Computed values

Within r²SCAN with HSE06 band edges, $\mathrm{W_{Ta}}$ in Mg$_{2}$TaN$_{3}$ (C2/m) (optimal growth conditions for forming the defect) (remark: further charges may be stable) is found to have a formation energy with Fermi level in mid gap of 0.32 eV. Within r²SCAN with HSE06 band edges, $\mathrm{Pm_{Ba}}$ in Ba$_{2}$ZnN$_{2}$ (I4/mmm) (optimal growth conditions for forming the defect) (remark: further charges may be stable) is found to have a formation energy with Fermi level in mid gap of 0.21 eV. $\mathrm{Nb_{Ti}}$ in MgTi$_{2}$O$_{2}$(PO$_{4}$)$_{2}$ (P2$_{1}$/c) (optimal growth conditions for forming the defect) was studied in r²SCAN with HSE06 band edges (remark: further charges may be stable), where its formation energy with Fermi level in mid gap equals -0.98 eV. $\mathrm{Cr_{Zn}}$ in ZnO (optimal growth conditions for forming the defect) was studied in r²SCAN with HSE06 band edges (remark: further charges may be stable), where its formation energy with Fermi level in mid gap equals 0.02 eV. $\mathrm{Eu_{Zn}}$ in zinc-blende ZnS (optimal growth conditions for forming the defect) was studied in r²SCAN with HSE06 band edges, where its formation energy with Fermi level in mid gap equals 1.80 eV. Within r²SCAN with HSE06 band edges, H vacancy in Sr2(NO3)(OH)3 (P-62m) (in equilibrium with the phases into which the crystal would decompose) is found to have a formation energy with Fermi level in mid gap of 1.00 eV. Within r²SCAN with HSE06 band edges, $\mathrm{Nb_{Ti}}$ in TiSn$_{9}$O$_{20}$ (C2/m) (optimal growth conditions for forming the defect) (remark: further charges may be stable; Its formation energy is below zero at every Fermi level, so either the crystal takes up this defect in bulk, or a competing phase that would limit it isn't listed) is found to have a formation energy with Fermi level in mid gap of -1.29 eV. Within r²SCAN with HSE06 band edges, O on N's site in Ba2MgC6O6N6 (R-3) (in equilibrium with the phases into which the crystal would decompose) (remark: further charges may be stable) is found to have a formation energy with Fermi level in mid gap of 1.62 eV. $\mathrm{N_{O}}$ in Mg$_{2}$SiO$_{4}$ (P$\bar{3}$m1) (Wyckoff 2d, x = 1/3, y = 2/3, z = 0.73, chemical potentials most favourable to this defect) was studied in r²SCAN with HSE06 band edges, where its formation energy with Fermi level in mid gap equals 2.29 eV. Within r²SCAN with HSE06 band edges, interstitial H in Ba2GaNbO6 (Fm-3m) (in the growth that favours it most) is found to have a formation energy with Fermi level in mid gap of 0.92 eV. Within r²SCAN with HSE06 band edges, $\mathrm{F_{S}}$ in 3R beta-CuSCN (at the chemical potentials of the host's decomposition phases) (remark: further charges may be stable) is found to have a formation energy with Fermi level in mid gap of 0.06 eV. Within r²SCAN with HSE06 band edges, substitutional vanadium on the Ti site in rutile TiO$_{2}$ (optimal growth conditions for forming the defect) is found to have a formation energy with Fermi level in mid gap of -0.01 eV.